Task: estimate the HSE06 result for the (010) surface of Ti2N2S (Cmc21) (5.9 Å film).
Answer: valence band maximum below the vacuum level 6.04 eV

Q: What does r²SCAN give for Ti2MnIr2CoAl2 (P-4m2) (remark: doubtful: the run may have ended in a false, metastable or unconverged electronic or spin state)?
A: The spin polarisation near the Fermi level is -11.13 %.

Q: What does rev-vdW-DF2 give for trigonal copper aluminum gallium telluride (Cu3AlGa2Te6) (P31m, trigonal)?
A: The near-Fermi-level density of states (DOS, window half-width ≈ 0.4 eV) is 0.299 states/eV per atom and the mixing enthalpy with respect to P3m1 CuGaTe2 and P3m1 CuAlTe2 is -1.908 meV per atom.

Q: What does r²SCAN give for rhombohedral gold bismuth antimonide (AuBi2Sb) (R-3m, rhombohedral)?
A: The atomic volume is 28.5 Å^3/atom.